homogeneous gas reaction in which BBr3 and AlH3 swap ligands to yield BHBr2 and AlH2Br
functional: transition-state theory with Eckart tunneling on r2SCAN-D4//ωB97X-D3(BJ)
remark: not checked against measurements; in ωB97M-V at 300 °C it's limited by collisions, so only an upper bound; overstated, as the saddle lies below the reactants
common logarithm of the high-pressure limiting rate coefficient in cm³ molecule⁻¹ s⁻¹ at 100 °C: -9.4
common logarithm of the high-pressure limiting rate coefficient in cm³ molecule⁻¹ s⁻¹ at 200 °C: -9.3
common logarithm of the high-pressure limiting rate coefficient in cm³ molecule⁻¹ s⁻¹ at 300 °C: -9.3
common logarithm of the high-pressure limiting rate coefficient in cm³ molecule⁻¹ s⁻¹ at 400 °C: -9.2

amorphous RuO2 film on Ru(0001) bearing 3.8 OH/nm² (model of the native oxide on Ru), HfCl4 adsorbed, 1.57 nm² cell
functional: transition-state theory on r2SCAN+rVV10
remark: not checked against measurements; includes a change of the surface's moments; one patch of a glass that a learned potential made
molecular desorption activation energy from the local Arrhenius slope at 250 °C: 2.36 eV
lg(A/s⁻¹) for desorption of the undissociated molecule, T = 250 °C: 17.4
log10 of the first-order rate constant for molecular desorption in s⁻¹ at 150 °C: -10.7
log10 of the first-order rate constant for molecular desorption in s⁻¹ at 250 °C: -5.3
log10 of the first-order rate constant for molecular desorption in s⁻¹ at 350 °C: -1.7
log10 of the first-order rate constant for molecular desorption in s⁻¹ at 450 °C: 0.9

the gas-phase dissociation Al(allyl)3 → Al(allyl)2 + allyl
functional: r2SCAN-D4//ωB97X-D3(BJ)
remark: not checked against measurements
bond strength (BDE, 0 K): 2.32 eV

silicon carbide (P63mc, No. 186), Te on Si's site at the quadruple Shockley stacking fault (4,4) on (0001), 4H polytype, Zhdanov numbers counted towards the Si face, charge 0
functional: HSE06 on r2SCAN geometries
remark: not checked against measurements
segregation energy at the site closest to the fault plane (negative = bound): -0.123 eV
E_seg at the most stable site near the fault, negative for binding: -0.280 eV

D022 titanium trialuminide, D022 structure
functional: LAK
remark: not checked against measurements
ballistic-limit conductance per cross-sectional area, current crossing the (001) plane: 0.501 ×10¹⁵ S/m²
ballistic-limit conductance per cross-sectional area, current crossing the (100) plane: 0.551 ×10¹⁵ S/m²
ballistic-limit conductance per cross-sectional area, current crossing the (110) plane: 0.495 ×10¹⁵ S/m²
ballistic-limit conductance per cross-sectional area, current crossing the (101) plane: 0.546 ×10¹⁵ S/m²
ballistic-limit conductance per cross-sectional area, current crossing the (111) plane: 0.506 ×10¹⁵ S/m²
ballistic conductance per area, mean over all planes: 0.526 ×10¹⁵ S/m²

CH2CCH* → CH2* + CHC* on Si-terminated NiSi2(111)
functional: RPBE//rev-vdW-DF2
activation barrier relative to the adsorbed reactant: 2.15 eV

dissociation of adsorbed SiBr4 into SiBr3* and Br* on Si-terminated TaSi2(10-12)
functional: harmonic transition-state theory on RPBE//rev-vdW-DF2
remark: the reactant is unbound in this method, so this means little
log10 of the forward rate constant in s⁻¹ at 200 °C: 6.6
log10 of the forward rate constant in s⁻¹ at 300 °C: 7.7
log10 of the forward rate constant in s⁻¹ at 400 °C: 8.4

the gas-phase dissociative ionization e⁻ + borazine → H5B3N3 (SMILES [B]1NBNBN1) + H⁺ + 2 e⁻
functional: r2SCAN-D4//ωB97X-D3(BJ)
remark: not checked against measurements
thermodynamic energy threshold E_thr at 0 K: 17.98 eV

an O vacancy holding one H in amorphous In-Sn-Zn oxide (In:Sn:Zn = 3:1:2), mean over sites
functional: r2SCAN meta-GGA
remark: a learned potential made the glass; not checked against measurements; the RPA puts such levels lower in energy; some of its traps are shallow in r2SCAN, and may ionise in a larger cell
(1+/1-) charge transition level below the CBM: -1.21 eV
(+1/-1) charge transition level below the conduction band minimum, after any downhill hop in each charge state: -1.28 eV

beta-silicon nitride (P63/m, No. 176), Mg_Si defect, net spin 2 μB at charge 0 and 1 μB at charge -1
functional: r2SCAN + one-dimensional multiphonon theory with HSE06 coupling
remark: depends on the cell's size; from an extrapolated curve; near or past the s-wave limit, so it only shows fast capture; such values missed their lab check badly, and real capture can be far faster
direct nonradiative multiphonon hole capture cross section at T = 300 K, initial charge state -1: 7e-13 cm²

gas-phase reaction AlH2Et → AlH2 + Et
functional: a collision-limit estimate on ωB97M(2)//PBE0-D3(BJ)
remark: not checked against measurements
log10 of the upper-bound first-order rate constant (s⁻¹) in the high-pressure limit at 200 °C: -17.3
log10 of the upper-bound first-order rate constant (s⁻¹) in the high-pressure limit at 300 °C: -11.0
log10 of the upper-bound first-order rate constant (s⁻¹) in the high-pressure limit at 400 °C: -6.6

clean NiSi(010) (Pnma setting, b the shortest axis), surface Ni atom (bonded to 4 Si, and to Cl and W of the adsorbate; 0.4 Å above the adsorbate-free surface's top heavy atom) beside reacted WCl6 (split into Cl4W (on Ni and Si) and 2 × Cl (on Si)), coverage 0.89 per nm²
functional: r2SCAN on r2SCAN+rVV10 geometries
remark: the thin slab distorts; the surface is metastable, as it has a lower form; other products may be lower
Bader charge on Ni in the ground state: -0.25 e
net Bader charge of the core-ionized nickel atom, core-hole charge included: 0.08 e

alpha-quartz SiO2 (P3221), N on O's site next to Sn on Si's site, charge 0, spin 1/2, about C1 symmetry, nucleus: O with 1 Si at 1.60 Å and 1 Sn at 1.92 Å, 3.12 Å from the atom with the most spin
functional: r2SCAN on HSE06 geometries
¹⁷O quadrupole coupling constant: -5.43 MHz
net unpaired spin inside the atomic Voronoi polyhedron: 0.012 electrons

freestanding HfO2 membrane with (-111) faces and 6 cation layers, derived from the monoclinic P21/c polymorph, bare, doped with 2 La for Hf and 1 O vacancy per 44 Å² cell, dopants in the second cation layer
functional: r2SCAN on r2SCAN+rVV10 geometries
remark: the same calculation in r2SCAN+rVV10 missed its lab check
energy of segregation from the slab's innermost layers (negative when energetically favourable): -0.246 eV per La

gas-phase dissociation RhCp(CO)(SMe2)⁻ → Rh(CO)(SMe2)⁻ + Cp
functional: ωB97M-V//ωB97X-D3(BJ)
remark: not checked against measurements
D(0 K): 2.63 eV

NH2NH adsorbed on the (111) face of iridium with an existing adlayer of 1.9 acac/nm², 1.61 nm² cell, acac: acetylacetonate
functional: rev-vdW-DF2
Bader net charge Q_ads: -0.14 e
ΔWF on adsorption: -0.37 eV
highest harmonic vibrational frequency of the adsorbate: 3354 cm-1

amorphous indium gallium zinc oxide with an atomic ratio of In:Ga:Zn = 2:1:1, O atom (bonded to 1 In, 1 Ga and 1 Zn; to 2 Ga and 1 Zn without the defect; 1.77 Å from the defect) at an O vacancy (charge +2; the missing O was bonded to 2 In and 2 Ga; nearest metals In at 2.2 Å, In at 2.5 Å, Ga at 2.5 Å, Ga at 2.6 Å and In at 3.0 Å)
functional: LAK on r2SCAN geometries
remark: such values missed their lab check; a learned potential made the glass; includes a lasting rearrangement of the glass
¹⁷O quadrupole coupling C_Q (eQV_zz/h): -4.39 MHz

amorphous indium gallium zinc oxide with an atomic ratio of In:Ga:Zn = 1:3:2, O atom (neighbours Ga at 1.79 Å (which has 4 O), Zn at 1.93 Å (5 O), Zn at 1.94 Å (4 O)), defect-free, quenched sample 2, 1 eV broadening, energy scale calibrated to ZnO's measured peak
functional: r2SCAN with half a core hole
remark: such values missed their lab check; a learned potential made the glass
O K-edge XANES onset energy at σ = 0.25 Mb: 532.01 eV
E_centroid (O K-edge XAS, 528–548 eV): 539.06 eV
O K-edge XANES peak energy (peak 1 of 2): 536.5 eV
energy of the 2nd of 2 peaks in the O K-edge XANES: 538.3 eV

S-substitutional H in freestanding ML GaS
functional: HSE06 hybrid DFT
remark: such sites, shapes and spins missed their lab check
total spin magnetization for charge state +1: 0.0 μ_B
nearest-neighbor distance of the H atom (to Ga) in the +1 charge state: 1.85 angstrom
Bader charge on H (q = +1): -0.47 e
total spin magnetization for charge state 0: 1 μ_B
nearest-neighbor distance of the H atom (to Ga) in the 0 charge state: 1.67 angstrom
Bader charge on H (q = 0): -0.44 e

titanium mononitride (Fm-3m, No. 225), step along [011] on the (100) surface, unreconstructed, one layer high, from the vicinal (3 -1 1) surface with terraces 4.5 Å wide, lowest-energy edge termination in PBEsol at midway chemical potentials, whose least coordinated atom is N with 3 neighbours, with 0.5 more N atoms per period than the crystal and its terraces would have
functional: LDA on rescaled PBEsol geometries
remark: such dipoles came out smaller than the few measured ones
dipole moment per step-edge period μ_step (positive for a work function decrease): -0.584 D

gas-phase DI channel e⁻ + SiF3I → 2e⁻ + SiF3⁺ + I
functional: PBE0-D3(BJ)//ωB97X-D3(BJ)
remark: not checked against measurements
thermodynamic energy threshold E_thr at 0 K: 12.58 eV

gas-phase dissociative electron attachment e⁻ + SiMe3(NHSiMe3) → SiMe2(NHSiMe3) + CH3⁻
functional: PBE0-D3(BJ)//ωB97X-D3(BJ)
remark: not checked against measurements
thermodynamic energy threshold E_thr at 0 K: 3.85 eV

monoclinic (P21/c) Hf0.5Zr0.5O2 with Gd on 6.25% of the cation sites, Ga on 6.25% of the cation sites and compensating vacancies on 3.12% of the O sites, stress-free, one quasi-random Hf14Zr14Gd2Ga2O62 cell
functional: DFT (PBEsol)
orientationally averaged static dielectric constant, clamped cell: 19.8
smallest principal value of εr^S (static): 16.8
intermediate principal value of the clamped static dielectric tensor: 21.2
largest principal low-frequency dielectric constant, clamped (fixed strain): 21.5

rhombohedral molybdenum disulphide, As_i defect
functional: DD-RSH-CAM
remark: a lower state may be missing; a further charge may be stable; this method missed its lab check
lowest stable charge state: -1 e

regular Al-O bond near the interface of Al2O3 on GaN(0001), 1.6 Å into the amorphous Al2O3 from interface 1, the Ga face, (0001), of GaN against Al2O3, total charge 0, reaction: Al-O + H2O → Al-OH + H-O
functional: r2SCAN meta-GGA
remark: one path at one site in one model; the bonds that change differ from those named; a higher saddle may be missing; more than one step, with one saddle converged; only H's modes are counted; not checked against measurements
ΔE_ZPE‡ (forward, H): -0.057 eV
ΔE_ZPE‡ (forward, D): -0.040 eV
zero-point contribution to the barrier of the back reaction with hydrogen: -0.023 eV
zero-point energy correction to the reverse barrier for deuterium: -0.016 eV
ZPE correction to the reaction energy (H): -0.033 eV
zero-point energy contribution to ΔE of reaction, with deuterium: -0.024 eV

gas-phase abstraction MoH2Cp2 + OH → MoHCp2 + H2O
functional: ωB97X-D3(BJ)
length of the first reactant's molybdenum–hydrogen bond undergoing reaction: 1.67 angstrom
Mo-H Mayer BO (reacting bond, reactant 1): 0.84
Mo partial charge in the first reactant (Hirshfeld scheme): 0.35 e

silicon (Fd-3m, No. 227), ordered alloy with B on 1 of 16 Si sites, neutral Si15B cell of symmetry F-43m, in tension along [111], other stresses relaxed
functional: RPBE
true stress at 1% elongation: 1.51 GPa
true stress at 2.5% elongation: 3.75 GPa
true stress at 5% elongation: 7.50 GPa
true stress at 7.5% elongation: 11.0 GPa
true stress at 10% elongation: 14.2 GPa
true stress at 12.5% elongation: 16.7 GPa

appearance of O⁺ from gaseous RuO2Br under electron impact (co-products: RuOBr + 2 e⁻)
functional: PBE0-D3(BJ)//ωB97X-D3(BJ)
remark: not checked against measurements; a ground state's spin is unsure
thermodynamic energy threshold E_thr at 0 K: 18.56 eV

ZrSiO4 in non-crystalline form, reaction Si-O + H2O → Si-OH + H-O of one molecule with one Si-O bond, at one 1.58 Å bond picked as typical, with the attacked Si bonded to 4 O, and the leaving O to 1 Si and 1 Zr at an angle of 140° to the bond, in the product
functional: r2SCAN+rVV10
remark: a learned potential made the glass; other bonds change too; the attacked bond doesn't fully break
attacked-Si Bader charge: 3.25 e
Bader charge on the leaving O atom: -1.40 e
Bader charge on the O atom of the molecule: -1.41 e
QTAIM charge of the transferred H atom: 0.64 e

unsupported 2-cation-layer Hf0.5Zr0.5O2 (010) slab cleaved from the antipolar Pbca phase, indexed on a 10.0 × 5.2 × 5.1 Å cell, Hf and Zr in alternate planes, bare
functional: HSE06 on r2SCAN+rVV10 geometries
remark: not checked against measurements; the film left that phase as it relaxed, and what it became depends on the search
surface excess energy per unit area relative to the parent crystal, averaged over both sides: 1.204 J/m^2
energy with respect to the bulk monoclinic (P21/c) phase: 1009.0 meV per cation
magnitude of the vacuum potential step across the slab: 0.04 eV

gaseous Mo(SiH3)F4
functional: ωB97X-D3(BJ)
dipole moment: 1.79 D

amorphous MoO3 with 4.1 OH per nm² (a model of molybdenum's native oxide), methoxo(methyl)bis(methylcyclopentadienyl)hafnium adsorbed, 1.46 nm² cell
functional: optB88-vdW//r2SCAN+rVV10
remark: not checked against measurements; a lower, reacted state exists; an electron probably moves on adsorption; one patch of a glass that a learned potential made
molecular adsorption energy (negative if bound): -1.35 eV